We ran DFT-LDA on Zn2GeO4 (I-42m) and found that its formation energy per atom is -1.74 eV atom⁻¹.
We ran r²SCAN on ordered Hf0.5Ti0.5Ge2 (Amm2) (biaxially strained by -2.4% in the (001) plane) and found that its electronic density of states near the Fermi level (within about 0.2 eV) is 0.307 states/eV per atom, its strain-induced change in total energy is 16.94 meV atom⁻¹ and its average of the two in-plane principal stresses (tension taken as positive) is -6.972 GPa.